| formula | symmetry | system | method | remark | result |
|---|---|---|---|---|---|
| tetragonal MnFePt₆ | P4/mmm | ε_biax = +1.5% in the (100) plane | r2SCAN | doubtful: it includes the strain energy of another functional's geometry | strain energy per atom -1.835 meV per atom |
| monoclinic GeSi₂N₄ | Pm | ε_biax = -1.6% in the (100) plane | GFN1-xTB (tight binding) | - | direction-averaged hole mass mh (harmonic mean) 2.083 mₑ; strain energy per atom 5.689 meV per atom; direction-averaged in-plane stress σip (positive for tension) -4.895 GPa |
| Al3PAsSb | P3m1 | - | PBEsol | - | formation energy per atom -0.3 eV atom⁻¹ |
| hexagonal ordered Pd₂Si₀.₅Ge₀.₅ | P6̄m2 | under an applied pressure of 9 GPa | r2SCAN | - | N(E) within ~0.2 eV of EF 0.410 states/eV per atom |